DFT results

## Ga5InS2Te4 (space group Cm), two-dimensional crystal, 2-layer
BEEF-vdW results
remark: doubtful
electron affinity (EA): 4.26 eV